Computed values

With DFT-r2SCAN, we obtain for K3Sb7O9S3 (P63) a mean atoms-in-molecules (AIM) charge on K of 0.86 e, a mean atoms-in-molecules (AIM) charge on Sb of 1.75 e, a mean atoms-in-molecules (AIM) charge on O of -1.30 e and a mean atoms-in-molecules (AIM) charge on S of -1.04 e.